DFT results

With PBE, we obtain for Al₃Rh (No. 223) a calculated density of 5.15 g/cm3, an energy relative to the most stable decomposition products of 65 meV per atom, an E_coh per atom of 4.59 eV per atom and a total DOS at the Fermi energy of 0.18 per eV per atom.
With r2SCAN+rVV10, we obtain for GaLiGe (No. 186) a calculated density of 4.90 g/cm3, an energy relative to the most stable decomposition products of 5 meV per atom, an E_coh per atom of 3.22 eV per atom and a total DOS at the Fermi energy of 0.01 per eV per atom. In the lab, it shows a density of 4.84 g/cm³ (hexagonal, from lattice constants).
With r2SCAN+rVV10, we obtain for BiAs2Te3I3 (C2/m) a calculated density of 5.38 g/cm3, an energy relative to the most stable decomposition products of 73 meV per atom and an E_coh per atom of 2.44 eV per atom.
Calculations on Ir₂LiB₂ (No. 139) with r²SCAN yield a calculated density of 11.98 g/cm3, an energy relative to the most stable decomposition products of 94 meV per atom, an E_coh per atom of 6.00 eV per atom and a total DOS at the Fermi energy of 0.42 per eV per atom.
With r²SCAN, we obtain for Ti7Nb2 (P-62m) a calculated density of 5.55 g/cm3 and an E_coh per atom of 5.03 eV per atom.
With r²SCAN, we obtain for ZnCo (No. 123) a calculated density of 8.55 g/cm3, an E_coh per atom of 3.09 eV per atom and a total DOS at the Fermi energy of 0.349 per eV per atom.
With r²SCAN, we obtain for NbScO₄ (No. 125) a calculated density of 5.19 g/cm3 and an E_coh per atom of 6.96 eV per atom.
Calculations on AlHSe (No. 14) with r2SCAN+rVV10 yield a calculated density of 3.47 g/cm3 and an E_coh per atom of 3.48 eV per atom.
With r²SCAN, we obtain for CdMg (No. 166) a calculated density of 5.23 g/cm3, an E_coh per atom of 1.44 eV per atom and a total DOS at the Fermi energy of 0.36 per eV per atom.
With r²SCAN, we obtain for orthorhombic PbSrO₃ a calculated density of 7.71 g/cm3, an energy relative to the most stable decomposition products of -23 meV per atom and an E_coh per atom of 4.56 eV per atom. Experiment gives it a density of 7.828 g/cm³ (perovskite, from unit-cell volume).
With r²SCAN, we obtain for ThBiGdO₂ (No. 64) a calculated density of 10.13 g/cm3 and an E_coh per atom of 6.51 eV per atom.
With r²SCAN, we obtain for Re₂MgBa₃O₉ (No. 164) a calculated density of 8.00 g/cm3, an energy relative to the most stable decomposition products of 5 meV per atom and an E_coh per atom of 5.81 eV per atom.